bare, unpassivated (0001) surface of the α polymorph of Al2O3, surface Al atom (bonded to 3 O, and to Ru of the adsorbate; 0.5 Å above the adsorbate-free surface's top heavy atom) beside intact adsorbed RuCp2, coverage 0.73 per nm² / r²SCAN on r²SCAN+rVV10 geometries / Al Bader charge (ground state) 2.41 e / Bader charge on Al in the core-hole state, including the charge of the hole 2.46 e